NiMg$_{6}$CaO$_{8}$ [#123]
functional: r²SCAN+U
quadrupole coupling size (Ni): 27.0 MHz
highest NQR line (Ni): 13.5 MHz

LaCuON [P4/nmm]
functional: DFT-r2SCAN
quadrupole coupling size (Cu): 16.6 MHz
highest NQR line (Cu): 8.30 MHz
field gradient Vzz (O): 1.25 ×10²¹ V/m²
field gradient's asymmetry (O): 0.00
quadrupole coupling size (O): 0.772 MHz
highest NQR line (O): 0.231 MHz

NaScSn2Cl8 [P2/m]
functional: r²SCAN+rVV10
quadrupole coupling size (Sc): 6.84 MHz
highest NQR line (Sc): 1.44 MHz
field gradient Vzz (Sn): -4.73 ×10²¹ V/m²
field gradient's asymmetry (Sn): 0.43

CuPt$_{2}$Ba$_{2}$ [#71]
functional: DFT-r2SCAN
quadrupole coupling size (Cu): 35.1 MHz
highest NQR line (Cu): 20.2 MHz

GaIn$_{2}$Au$_{4}$Sr$_{2}$ [#139]
functional: DFT-r2SCAN
quadrupole coupling size (Ga): 34.0 MHz
highest NQR line (Ga): 17.0 MHz

ScTi2Fe9 [R-3m]
functional: DFT-r2SCAN
quadrupole coupling size (Ti): 2.33 MHz
highest NQR line (Ti): 0.499 MHz

Sr2MgCuZn2 [Ibam]
functional: DFT-r2SCAN
quadrupole coupling size (Mg): 6.44 MHz
highest NQR line (Mg): 1.88 MHz
field gradient Vzz (Cu): 2.72 ×10²¹ V/m²
field gradient's asymmetry (Cu): 0.51
quadrupole coupling size (Cu): 14.5 MHz
highest NQR line (Cu): 7.54 MHz

Ga$_{3}$CaSr [#63]
functional: DFT-r2SCAN
quadrupole coupling size (Ca): 0.789 MHz
highest NQR line (Ca): 0.167 MHz

BaSn(BO3)2 [R-3]
functional: DFT-r2SCAN
quadrupole coupling size (O): 4.89 MHz
highest NQR line (O): 1.30 MHz

AgTlGeSe$_{3}$ [#11]
functional: r²SCAN+rVV10
quadrupole coupling size (Ge): 25.0 MHz
highest NQR line (Ge): 3.93 MHz

GaZn$_{2}$Pd$_{4}$Hf [#123]
functional: DFT-r2SCAN
quadrupole coupling size (Pd): 92.4 MHz
highest NQR line (Pd): 27.5 MHz
field gradient Vzz (Ga): 1.61 ×10²¹ V/m²
field gradient's asymmetry (Ga): 0.00
quadrupole coupling size (Ga): 6.65 MHz
highest NQR line (Ga): 3.33 MHz

PuRb$_{2}$CsF$_{6}$ [#14]
functional: r²SCAN+U
quadrupole coupling size (Rb): 12.4 MHz
highest NQR line (Rb): 7.12 MHz

Zn$_{2}$AuNb [#123]
functional: DFT-r2SCAN
quadrupole coupling size (Zn): 6.09 MHz
highest NQR line (Zn): 1.83 MHz

LiH2SeI [Pmma]
functional: r²SCAN+rVV10
quadrupole coupling size (I): 82.7 MHz
highest NQR line (I): 23.8 MHz

SnSrLi$_{2}$S$_{4}$ [#121]
functional: DFT-r2SCAN
quadrupole coupling size (S): 21.7 MHz
highest NQR line (S): 10.9 MHz

Ca2ZnO3 [Cmc21]
functional: DFT-r2SCAN
quadrupole coupling size (Zn): 10.1 MHz
highest NQR line (Zn): 2.67 MHz